Calculated properties

| Formula | Symmetry | System | Method | Remark | Result |
|---|---|---|---|---|---|
| antipolar orthorhombic (Pbca) HfO2 with Al on 12.5% of the cation sites, Si on 6.25% of the cation sites and compensating vacancies on 3.12% of the O sites | - | stress-free, one quasi-random Hf26Al4Si2O62 cell | r2SCAN+rVV10 | - | effective coordination number (ECN) of O 3.0; mean O bond length 2.034 Å |
| α-cristobalite SiO₂(101) with a single-silanol density of 4.9 nm⁻² | - | band of the O-H stretch of weakly hydrogen-bonded OH bonded to Si (the lower in wavenumber of 2 such; 2 modes per cell) at the reacting site after the step O-H* + RuCpEt(CO)2 → O-Ru(C5H5)(CO)2* + C2H6, A_cell = 1.6 nm² | rev-vdW-DF2 | not checked against measurements; the product may have lower forms | integrated IR absorption intensity per cell, polarised along the surface normal 21 km/mol |
| a single Ni adatom on Pt(111) under 1.5% of biaxial compression | - | - | r2SCAN+rVV10 | - | nearest-neighbor Pt distance at the saddle point of the minimum-barrier hop 2.37 Å; vertical distance above the clean surface's outermost atom at the saddle of the minimum-barrier hop 1.84 Å; q_Bader at the saddle point of the easiest hop 0.54 e; absolute value of the Hirshfeld-projected spin moment on the adatom, easiest-hop TS 1.31 μ_B |
| rutile GeO2 | P42/mnm | Os on Ge's site, charge 0, spin 1, about D2h symmetry, nucleus: Ge with 6 O at 1.88 to 1.91 Å, 3.44 Å from the atom with the most spin, mean of 4 alike | DD-PBE0 on HSE06 geometries | the isotropic part lacks core polarization | ⁷³Ge isotropic HF parameter a 1.27 MHz; anisotropic ⁷³Ge hyperfine coupling constant b (A∥ = a + 2b) -0.04 MHz |
| TaAs | No. 109 | free-standing (001) slab, 2.34 nm thick,, Ta-terminated upper face, dissimilar lower face, 16 atomic layers | PBEsol on rescaled r2SCAN geometries | not checked against measurements; the relaxation wasn't fully converged | E − E_bulk per atom at 0 K 0.219 eV/atom; energy relative to bulk, normalised to the nominal surface area (T = 0 K) 2.39 J m-2 |
| substitutional tungsten (W_Ga) near the interface in an amorphous Al₂O₃-on-InGa₃Zn₂O₈ stack, both layers amorphous | - | 4-coordinated site (all O) in amorphous InGa₃Zn₂O₈, 0.6 Å away from interface 1 | DFT-r2SCAN | one site in one model; shallow levels aren't counted; includes a wider rearrangement of the stack; a lower state of another sort isn't counted | thermodynamically stable charge state for all Fermi levels in the gap of amorphous InGa₃Zn₂O₈ 3 e |
| Cl abstraction from adsorbed AlCpCl2, giving adsorbed AlCpCl and adsorbed Cl, on Al/Ru-terminated RuAl(110) | - | - | harmonic transition-state theory on r2SCAN+rVV10//rev-vdW-DF2 | the same calculation in rev-vdW-DF2 missed its lab check on barriers; the slab's lower magnetic state isn't used | log10 of the reaction probability per incident gas molecule at 300 °C 0.0 |
| ZrSiO₄ | No. 141 | Y dopant on a Zr site, charge +1, spin 1, about C1 symmetry, nucleus: O with 1 Si at 1.60 Å, 1 Zr at 2.17 Å and 1 Y at 2.34 Å, 3.15 Å from the atom with the most spin | r2SCAN on HSE06 geometries | - | C_Q(¹⁷O) 3.42 MHz; net spin within the atom's Voronoi cell 0.082 electrons |
| ZnS | No. 216 | fully relaxed (111)[11-2] shear deformation | DFT-r2SCAN | - | initial shear modulus 26.9 GPa |
| surface step CH₃OH* → CH₃* + OH* on Ru (10-15) precovered by 1.8 (EtCp) per nm² | - | lateral cell area: 1.69 nm² | harmonic transition-state theory on rev-vdW-DF2 | this method missed its lab check on clean surfaces' barriers; any barrier to entering the layer is left out; only an estimate, as no saddle converged | log₁₀ of the reaction probability per gas-surface collision at 300 °C, without blocking by the layer -1.2 |
| a regular Si-O bond near the interface of Si4O5N2 on Si(001) | - | 1.4 Å into the amorphous Si4O5N2 from interface 1, total charge 0, reaction: among the atoms of Si-O + H2, a step that breaks H-H and forms Si-H and O-H | HSE06 + transition-state theory with a kT/h prefactor | one path at one site in one model; a more direct path may be much lower; not checked against measurements | log₁₀ of the forward reaction rate (s⁻¹) including zero-point energy at 125 °C -23.1; log₁₀ of the forward reaction rate (s⁻¹) including zero-point energy at 400 °C -8.2 |
| amorphous phase of In-Ga-Zn-O with 3:2:1 cation stoichiometry | - | O atom (neighbours In at 2.06 Å (which has 5 O), In at 2.07 Å (6 O), In at 2.14 Å (6 O)), pristine structure from quench run 5 | LAK ΔSCF on r2SCAN geometries | not checked against measurements; a learned potential made the glass | O 1s core-level binding energy shift relative to the O average in the defect-free film -0.69 eV |